Computed values

Compound & Case & Theory & Electron affinity [eV] \\
\hline
ordered Mg0.5Zn0.5F2 & (100) film, ~13 Å thick ({110} of the parent tetragonal lattice), outermost F replaced by Br & PBE+U & 5.4 \\